First-principles data

Formula & System & Functional & Remark & Relative energy of the final state (zero: separated neutral site and H2O gas molecule) [eV] \\
\hline
near-interface Hf-O bond (regular, non-defective) in the HfO2/Ge(001) stack & 1.8 Å into the amorphous HfO2 from interface 1, the upper (001) face of Ge against HfO2, total charge 0, reaction: among the atoms of Hf-O + H2O, a step that breaks Ge-Ge, O-Hf, O-Hf, Hf-O and O-H and forms Ge-O, Hf-O, Hf-O and O-H & RPBE & one path at one site in one model; an end point may not be fully relaxed; not checked against measurements & -0.50 \\